We ran ωB97X-D3(BJ) on the gas-phase reaction Al(CH3CH(CH3)O)(CH3)2 + Si(OH)(CH3)(OSiH3)2 → Al(OSi(CH3)(OSiH3)2)(CH3)2 + CH3CH(CH3)OH (second reactant: a molecular model of a silanol beside a methyl; surface modeled: a low-k organosilicate) and found that its H-O distance (new bond in the second product) is 0.96 Å and its H-O Mayer bond order (new bond in the second product) is 0.98. We ran LDA on t-phase ZrO₂ (P42/nmc) with 3.12% Zn (cation-site basis) and 1.56% compensating O vacancies (O-site basis) (in-plane lattice fixed to the polar phase's (001) plane at -2% biaxial strain, most stable orientation of this phase, one Zr₃₁ZnO₆₃ special quasirandom structure) (remark: the same calculation in r2SCAN+rVV10 missed its lab check) and found that its mean static permittivity (at fixed strain) is 37.5, its static permittivity normal to the film (at fixed strain, with its fourfold axis along the film's normal) is 20.7, its lowest principal static permittivity (at fixed strain) is 20.7, its middle principal static permittivity (at fixed strain) is 42.2 and its highest principal static permittivity (at fixed strain) is 49.6. We ran r2SCAN+rVV10 on N₂ on Si₀.₅Ge₀.₅(100) whose Si–Ge dimers carry OH on Si and H on Ge, alternating sides along the row (0.82 intact molecules per nm²) (remark: one random arrangement of the alloy) and found that its net Bader charge on the adsorbate is 0.00 e and its vacuum level shift on adsorption is 0.04 eV. When dimethylbis(methylcyclopentadienyl)hafnium adsorbed on a-Ta₂O₅ (4.7 OH/nm²) (surface cell area 1.27 nm²) is calculated with r2SCAN+rVV10 (remark: not checked against measurements; one patch of a glass that a learned potential made; the slab has a lower form), the molecular adsorption energy (negative if bound) is -1.45 eV. When a full inhibitor layer of trimethoxy(phenyl)silane (bound by SiPh(OMe)3 + H* → SiC8H11O2* + CH4O) on a-HfO₂ (6.7 OH/nm²) (surface cell area 1.19 nm², 2.5 molecules nm⁻²) is calculated with r2SCAN+rVV10 (remark: one patch of a glass that a learned potential made; sensitive to the site), the mean length of the Si-O bonds to the surface is 1.60 Å, the mean length of the O-Hf bonds to the surface is 2.44 Å, the mean Bader charge of a molecule's largest adsorbed fragment is 0.82 e and the change in the cell's dipole moment from the uninhibited surface (positive if its positive end points outward) is 0.41 e Å. We ran a collision-limit estimate on CCSD(T)//PBE0-D3(BJ) on the gas-phase reaction PdCl2(PMe3)2 → PdCl(PMe3)2 + Cl (remark: not checked against measurements) and found that its log10 of an upper bound on the high-pressure rate constant in s⁻¹ (200 °C) is -22.0, its log10 of an upper bound on the high-pressure rate constant in s⁻¹ (300 °C) is -15.1 and its log10 of an upper bound on the high-pressure rate constant in s⁻¹ (400 °C) is -10.2. When Y₂Zn₁₇ [R3̄m] (at the r2SCAN equilibrium geometry) is calculated with LAK, the product ρλ of resistivity and mean free path (constant mean free path, along a) is 20.4 ×10⁻¹⁶ Ω m², the product ρλ of resistivity and mean free path (constant mean free path, along c) is 19.4 ×10⁻¹⁶ Ω m² and the product ρλ of resistivity and mean free path (constant mean free path, from the conductivity's mean over directions) is 20.0 ×10⁻¹⁶ Ω m². When MoO2Cl2 adsorbed on a full inhibitor layer of ethanol (bound by EtOH → C2H5O* + ½ H2; 6.7 per nm²), less one molecule per cell, on pristine TiN(100) (surface cell area 1.78 nm²) is calculated with r2SCAN+rVV10, the shortest distance from the molecule's Mo to the surface's N is 2.08 Å, the shortest distance from the molecule's O to the surface's Ti is 1.85 Å, the height of the precursor's Mo above the undisturbed layer's top heavy atom is -2.4 Å and the net Bader charge of the adsorbed molecule is -1.26 e. We ran r2SCAN+rVV10 on ferroelectric t-BaTiO₃(001) (P4mm) between (001)-oriented platinum plates with no voltage across them (17 cation planes thick, ending in BaO, at -3% biaxial strain, fcc Pt strained to fit the film, single domain, planes counted from the interface that the polarization points away from) (remark: not checked against measurements; an interface reacted) and found that its out-of-plane polar cation-anion offset in cation plane 1 is 0.52 Å, its out-of-plane polar cation-anion offset in cation plane 2 is 0.26 Å, its out-of-plane polar cation-anion offset in cation plane 3 is 0.25 Å, its out-of-plane polar cation-anion offset in cation plane 4 is 0.25 Å, its out-of-plane polar cation-anion offset in cation plane 5 is 0.26 Å and its out-of-plane polar cation-anion offset in cation plane 6 is 0.25 Å. When Si substituting for Sn in free-standing monolayer 1T-SnSe₂ is calculated with HSE (remark: one charge is never the lowest in HSE06 (negative U); such values missed their lab check), the transition level above valence band (+2/+1) is 0.50 eV, the transition level below conduction band (+2/+1) is 1.02 eV and the transition level relative to the vacuum level (+2/+1) is -6.07 eV. When an isolated pair of neutral He and S atoms (lowest electronic state found, spin-unrestricted) is calculated with scalar-relativistic r2SCAN, the net number of unpaired spins (0.05 Å apart) is 0.00, the net number of unpaired spins (0.07 Å apart) is 0.00, the net number of unpaired spins (0.1 Å apart) is 0.00, the net number of unpaired spins (0.125 Å apart) is 0.00, the net number of unpaired spins (0.15 Å apart) is 0.00 and the net number of unpaired spins (0.2 Å apart) is 0.00. We ran LAK ΔSCF on r2SCAN geometries on an added O atom (bonded to 1 Al at 1.87 Å and 2 Ti at 1.88 to 2.10 Å; 2.1 Å into the amorphous Al2O3 from the electrode's outer plane) at interstitial O (2.1 Å into the amorphous Al2O3 from the electrode's outer plane) in a stack of amorphous Al2O3 between TiN(001) electrodes with 5.2 more O per nm² (remark: atoms' shifts narrowly missed their lab check; one small model of the interface; the stack has a lower, rebuilt form; includes a wider rearrangement of the stack; atoms move off their sites; the shift's zero is unsure by a few tenths of an eV) and found that its core-level O 1s binding-energy shift (relative to the mean line 3 to 5.5 Å from the metal in the amorphous Al2O3 without the defect) is 0.10 eV.